TiCoIn5 (P4/mmm) was studied in r2SCAN meta-GGA (remark: The state that began with all its spins parallel has lost its moments, and lies 43 meV per spin above this order in r2SCAN, which is far less than parallel spins do in the model. So its spins don't follow the model, and none of these values can be relied on), where its avg. spin mag. moment per Co (own + induced) equals 0.70 μ_B.
FeVSe2 (P21/c) was studied in r2SCAN meta-GGA, where its avg. spin mag. moment per Fe (own + induced) equals 3.15 μ_B and its avg. spin mag. moment per V (own + induced) equals 2.16 μ_B.
CrV4S8 (P63/mmc) was studied in r2SCAN meta-GGA, where its avg. spin mag. moment per Cr (own + induced) equals 2.82 μ_B.
YZrSb (I4/mmm) was studied in r2SCAN meta-GGA, where its avg. spin mag. moment per Y (own + induced) equals 0.24 μ_B and its avg. spin mag. moment per Zr (own + induced) equals 0.12 μ_B.